Computed values

SOGGA gives NiRhTe (F$\bar{4}$3m) an E$_{form}$ of 0.0 eV per atom. PET-OMat-S (machine-learned potential) gives Hf$_{4}$MnFe$_{3}$ (P4/mmm) (remark: without LO-TO splitting) a maximum zone-center phonon frequency (no LO-TO splitting) of 245 1/cm.